r2SCAN meta-GGA run on orthorhombic barium palladium silicide BaPdSi2 (Cmcm) finished: CIELAB lightness L* = 70, CIE a* = 3, b* coordinate in CIELAB colour space = 7, metric chroma C*ab = 8
r2SCAN meta-GGA run on orthorhombic ScMn2BC (Cmcm) finished: mean local plus induced spin moment per Mn atom = 1.47 μ_B
r2SCAN+rVV10 shifted to the HSE06 gap run on BS2 (P21/c) finished: principal refractive index at 589 nm (axis nearly normal to the ab plane) = 1.82, principal refractive index at 589 nm (6° from a) = 2.37, RI at 589 nm (along b) = 2.58
r2SCAN meta-GGA run on tetragonal intermetallic NbCo2Ru (P4/mmm) finished: logarithmic volume derivative of the magnetic moment = 2.03, B = 209 GPa
r2SCAN meta-GGA run on tetragonal intermetallic AcAg4Cd2 (I4/mmm) finished: CIELAB lightness L* = 82, CIE a* = 5, b* coordinate in CIELAB colour space = 4, metric chroma C*ab = 7
r2SCAN meta-GGA run on orthorhombic barium cadmium vanadium oxide BaCdV2O7 (Pnma) finished: me* along b = 3.2 m_e, electron effective mass along [001] = 8.1 m_e, electron effective mass along [100] = 33 m_e
r2SCAN+U+rVV10 run on monoclinic potassium thallium copper chloride K2TlCu2Cl6 (C2/m) finished: magnetic moment per atom = 0.1 μB per atom
r2SCAN+rVV10 run on monoclinic C8H12BrN3O3S (P21) finished: 2p orbital population per N atom (occupied states) = 3.4, VBM-referenced center of mass of the occupied N 2p partial DOS = -6.12 eV, 3p orbital population per S atom (occupied states) = 4.0, VBM-referenced center of mass of the occupied S 3p partial DOS = -2.17 eV, 4p orbital population per Br atom (occupied states) = 5.7, VBM-referenced center of mass of the occupied Br 4p partial DOS = -0.68 eV